formula	system	theory	remark	E − E(AbA BaB) [meV per unit cell]
an antiparallel bilayer of H-WTe2 in AbA CbC stacking	sites lettered from the bottom, anions in capitals	HSE06-D3(BJ) on r2SCAN+rVV10 geometries	not checked against measurements; sensitive to the layer spacing, which this method didn't relax	77.55